Simulation summary

VW3Si8 (010) in #71 (11.8-Å-thick slab) was studied in DFT-PBE, where its density of states within about 0.2 eV of the Fermi level equals 0.571 states/eV per atom. Within DFT (LDA), a sheet of MoReS4 in Pmma (1 layer) is found to have a density of states within about 0.2 eV of the Fermi level of 0.503 states/eV per atom. Within DFT-PBE, EuGe2-type CaSi2 in P-3m1 is found to have a density of states within about 0.2 eV of the Fermi level of 0.181 states/eV per atom and a mean Fermi velocity of 6.348 10⁵ m/s. TaN in #194 was studied in DFT-PBE, where its density of states within about 0.2 eV of the Fermi level equals 0.260 states/eV per atom and its mean Fermi velocity equals 4.780 10⁵ m/s. Within AM05, MnP-type RhGe (100) (11.3-Å-thick slab) is found to have a density of states within about 0.2 eV of the Fermi level of 0.573 states/eV per atom. Within DFT-PBE, HfSn (001) in #198 (11.2-Å-thick slab) is found to have a density of states within about 0.2 eV of the Fermi level of 0.593 states/eV per atom. Within DFT-PBEsol, the (001) surface of Pd2Ga in Pnma (11.7 Å film) is found to have a density of states within about 0.2 eV of the Fermi level of 0.409 states/eV per atom. Within DFT-r2SCAN, the (10-10) surface of NbReSi in P-62m (17.8 Å film) is found to have a density of states within about 0.2 eV of the Fermi level of 0.506 states/eV per atom. NiMg (110) in #221 (12.8-Å-thick slab) was studied in DFT-PBEsol, where its density of states within about 0.2 eV of the Fermi level equals 0.532 states/eV per atom. NiAl2 in #71 was studied in DFT-PBE, where its density of states within about 0.2 eV of the Fermi level equals 0.267 states/eV per atom and its mean Fermi velocity equals 7.791 10⁵ m/s. TiNbGe2Si2 (100) in #5 (8.5-Å-thick slab) was studied in DFT-PBE, where its density of states within about 0.2 eV of the Fermi level equals 0.591 states/eV per atom. The (10-10) surface of TiNb3Ru6Al2 in P-3m1 (11.3 Å film) was studied in rev-vdW-DF2, where its density of states within about 0.2 eV of the Fermi level equals 0.580 states/eV per atom.